Formula & System & Method & Total magnetic moment per atom [μ_B/atom] \\
\hline
1T-vanadium(IV) sulfide & under +1.12% shear between [112̄0] and [0001] & r2SCAN+D3(BJ) & 0.33 \\